First-principles data

RPBE//r²SCAN+rVV10 run on β-Ga2O3(010) slab with a fluorinated surface holding 11.6 F per nm², ligand transfer F* + SiF3Cl → Cl* + SiF4, which hands Cl to a top Ga atom (originally bonded to 3 F and 2 O), in-plane supercell area: 1.37 nm2 (remark: not checked against measurements; includes a rearrangement after desorption; the ligand ends on another atom; the surface is metastable, as it has a lower form) finished: desorption energy of the volatile product = -1.40 eV
r²SCAN+rVV10 run on hydroxyl-terminated monoclinic HfO2(-111) with 2.3 terminal and 2.3 bridged OH per nm², band of the antisymmetric C-H stretch of CH3 bonded to S (2 modes per cell) at the reacting site after the step OH* + MeSO3H → O3SMe* + H2O, slab model with a cell area of 1.3 nm² (remark: such values missed their lab check in r2SCAN+rVV10; the product may have lower forms) finished: mean harmonic wavenumber weighted by IR intensity = 3163 cm⁻¹, Morse-corrected vibrational frequency = 3038 cm⁻¹, harmonic wavenumber after deuteration (H → D) = 2347 cm⁻¹
DFT (r2SCAN) run on amorphous InGaZnO_x (In/Ga/Zn molar ratio 3/1/1), O atom (bonded to 4 In; 3.27 Å from the defect) at interstitial H (charge -1; as H on metal; nearest metals In at 1.8 Å, In at 2.2 Å, In at 2.8 Å, Ga at 3.6 Å and In at 3.6 Å) (remark: not checked against measurements; a learned potential made the glass; the structure isn't a minimum in HSE06; usually not the lowest form at this charge; includes a lasting rearrangement of the glass; without the cell's charged background, about 0.2 eV higher per unit of positive charge; with the core hole its sign may differ) finished: O 1s BE shift (initial state only) vs. mean O BE of the defect-free film = -0.05 eV, initial-state O 1s core-level binding energy shift relative to the same atom in the defect-free structure = -0.06 eV
DFT (r2SCAN) run on amorphous InGaZnO_x (In/Ga/Zn molar ratio 1/3/6), O atom (bonded to 1 In, 1 Ga and 1 Zn; 2.82 Å from the defect) at an O vacancy holding one H (charge -1; as H on metal; the missing O was bonded to 1 In, 1 Ga and 2 Zn; nearest metals Zn at 1.9 Å, Zn at 2.0 Å, Ga at 2.0 Å, In at 2.2 Å and Zn at 2.8 Å) (remark: such values missed their lab check; a learned potential made the glass; it may ionize in a larger cell; metals trap two of the electrons, and in HSE06 such forms are almost never as stable as charge +1) finished: ¹⁷O quadrupole coupling constant (C_Q) = 2.95 MHz, asymmetry η_Q of the quadrupole coupling tensor = 0.32